EAM (force field) predicts that Au<sub>5</sub>Ta (P-62m, No. 189) has a bulk modulus B<sub>0</sub> of 150 GPa.
rev-vdW-DF2 gives BrNiTe (P-1, No. 2) an average DOS within approximately ±0.4 eV of the Fermi level of 0.788 states/eV per atom.